Calculated properties

At the DD-PBE0 on HSE06 geometries level, Ca on Hf's site next to W on Hf's site in monoclinic HfO2 (P21/c) (charge -2, spin 1, about C1 symmetry, nucleus: Hf with 7 O at 2.04 to 2.24 Å, 3.4 Å from the atom with the most spin) (remark: hardly checked against measurements for such a metal; the isotropic part lacks core polarization) shows an isotropic ¹⁷⁷Hf hyperfine coupling a of 8.34 MHz and an axial ¹⁷⁷Hf hyperfine coupling b (A∥ = a + 2b) of 0.25 MHz.